Computed values

Calculations on oxygen interstitial in a-InGaZnO₄ (site where the defect of charge 0 relaxes into a peroxide species, one O with Ga and In neighbors at 1.84 and 2.18 Å, its partner with Zn neighbors at 1.98 and 2.02 Å) with HSE06 (relaxed in HSE06) (remark: a learned potential made the glass; not checked against measurements, and a related check on crystals missed; one site in one model) yield a (0/-1) defect level below the bottom of the conduction band of 0.68 eV, a (-1/-2) defect level below the bottom of the conduction band of 1.37 eV, a (0/-2) defect level above the top of the valence band of 1.71 eV, a (0/-1) defect level above the top of the valence band of 2.06 eV and a (-1/-2) defect level above the top of the valence band of 1.37 eV.